crystal  case  method  remark  zero-field splitting D (spin-spin part only) [MHz]  size of the zero-field splitting E (spin-spin part only) [MHz]
4H-SiC  nearest-neighbor P_{C}–Mg_{Si} pair, 4H, charge state +2, spin 3/2, kk configuration on C and Si sites, near-C3v point group  DD-PBE0 on HSE06 geometries  such values missed their lab check; not corrected for spin contamination  510  0.00